HSE06 predicts that tetragonal MgZr2Rh [No. 99] has a density of states within about 0.2 eV of the Fermi level of 0.378 states/eV per atom and a mean Fermi velocity of 4.918 10⁵ m/s.
r²SCAN-L predicts that trigonal Hf2MoSiC4 [No. 156] ([1-100] axis strained uniaxially by +2.25%) has a density of states within about 0.2 eV of the Fermi level of 0.299 states/eV per atom, an energy relative to the unstrained cell of 3.948 meV/atom and a uniaxial stress, positive in tension of 4.162 GPa.
BEEF-vdW gives tetragonal TaPt2Ag [No. 139] a density of states within about 0.2 eV of the Fermi level of 0.532 states/eV per atom, a mean Fermi velocity of 2.735 10⁵ m/s, a Drude plasma energy (mean over directions) of 2.941 eV, a Drude plasma energy (in the basal plane) of 2.934 eV, a Drude plasma energy (along c) of 2.953 eV and a resistivity times mean free path, ρλ (mean over directions) of 21.99 10⁻¹⁶ Ω m².
HSE06 gives TiB3 [C2/m] a density of states within about 0.2 eV of the Fermi level of 0.153 states/eV per atom.
PBEsol predicts that monoclinic Au4AgIn [No. 12] ([001] axis strained uniaxially by +0.8%) has a density of states within about 0.2 eV of the Fermi level of 0.323 states/eV per atom, an energy relative to the unstrained cell of 0.101 meV/atom and a uniaxial stress, positive in tension of 0.143 GPa.
PBEsol predicts that rhombohedral LaAuGa2 [No. 166] (under biaxial strain of -1.5% in the (0001) plane) has a density of states within about 0.2 eV of the Fermi level of 0.503 states/eV per atom, a mean Fermi velocity of 5.320 10⁵ m/s, an energy relative to the unstrained cell of 5.142 meV/atom and a mean in-plane stress, positive in tension of -2.618 GPa.
LDA gives orthorhombic RhPt5 [No. 65] (under biaxial strain of +3% in the (010) plane) a density of states within about 0.2 eV of the Fermi level of 1.914 states/eV per atom.
MS2 predicts that LaHfP2 [R-3m] has a density of states within about 0.2 eV of the Fermi level of 0.353 states/eV per atom and a mean Fermi velocity of 6.735 10⁵ m/s.
HISS predicts that tetragonal YNiHgGe2 [No. 119] has a density of states within about 0.2 eV of the Fermi level of 0.175 states/eV per atom.
SCAN gives tetragonal Ag2Cu [No. 139] a density of states within about 0.2 eV of the Fermi level of 0.273 states/eV per atom and a mean Fermi velocity of 10.97 10⁵ m/s.
PBEsol gives cubic SrLaAuGa [No. 216] a density of states within about 0.2 eV of the Fermi level of 0.710 states/eV per atom, a mean Fermi velocity of 4.619 10⁵ m/s, a shear modulus (Hill average) of 22.60 GPa, a Young's modulus (Hill average) of 59.51 GPa, an elastic constant C11 of 74.56 GPa and an elastic constant C12 of 43.90 GPa.
HSE06 gives tetragonal LaZnSi [No. 119] (cell parameters taken from LaAuSi) a density of states within about 0.2 eV of the Fermi level of 0.502 states/eV per atom.
r²SCAN+rVV10+SOC gives hexagonal SrPd5 [No. 191] a density of states within about 0.2 eV of the Fermi level of 0.865 states/eV per atom.
LDA predicts that tetragonal BaGa4 [No. 139] has a density of states within about 0.2 eV of the Fermi level of 0.264 states/eV per atom.
r2SCAN gives monoclinic BaN2 [No. 15] (cell parameters taken from RaN2) a density of states within about 0.2 eV of the Fermi level of 0.511 states/eV per atom.
SCAN gives cubic CrFeCoPb [No. 216] (cell parameters taken from CrFeCoGe) a density of states within about 0.2 eV of the Fermi level of 0.480 states/eV per atom, a mean Fermi velocity of 3.013 10⁵ m/s, a spin polarisation near the Fermi level of 58.31 % and a largest spin moment on one atom of 2.048 μB.
optPBE-vdW predicts that tetragonal SrAu2Ge2 [No. 139] has a density of states within about 0.2 eV of the Fermi level of 0.490 states/eV per atom.
HSEsol gives tetragonal BaIr2BAs [No. 107] a density of states within about 0.2 eV of the Fermi level of 0.213 states/eV per atom.
TM predicts that cubic MnFeNiGa [No. 216] has a density of states within about 0.2 eV of the Fermi level of 0.550 states/eV per atom, a mean Fermi velocity of 1.878 10⁵ m/s, a spin polarisation near the Fermi level of 86.93 % and a largest spin moment on one atom of 2.786 μB.
PBEsol gives tetragonal MnPt8 [No. 139] (+2.25% shear deformation between [100] and [001]) a density of states within about 0.2 eV of the Fermi level of 1.203 states/eV per atom, a spin polarisation near the Fermi level of 27.54 %, a largest spin moment on one atom of 3.629 μB, an energy relative to the unstrained cell of 2.619 meV/atom and a shear stress of 2.524 GPa.
LDA gives tetragonal CaSr3Zn2 [No. 99] a density of states within about 0.2 eV of the Fermi level of 0.736 states/eV per atom.
PBEsol predicts that hexagonal BaCdGe [No. 194] has a density of states within about 0.2 eV of the Fermi level of 0.201 states/eV per atom.
PBEsol gives RhB [P-6m2] a density of states within about 0.2 eV of the Fermi level of 0.320 states/eV per atom, a mean Fermi velocity of 3.197 10⁵ m/s, a Drude plasma energy (mean over directions) of 3.298 eV, a Drude plasma energy (in the basal plane) of 3.558 eV, a resistivity times mean free path, ρλ (mean over directions) of 16.75 10⁻¹⁶ Ω m² and a resistivity times mean free path, ρλ (in the basal plane) of 14.47 10⁻¹⁶ Ω m².
PBEsol predicts that WTiS3Te [P3m1] has a density of states within about 0.2 eV of the Fermi level of 0.435 states/eV per atom and a largest spin moment on one atom of 0.000 μB.